Computed values

the Wannier-Mott model (on r²SCAN's masses and permittivity) predicts that ZnAl4As4Se (R3m) (remark: by the Wannier-Mott model) has a calculated binding energy of the exciton that the optical gap counts of 0.02 eV.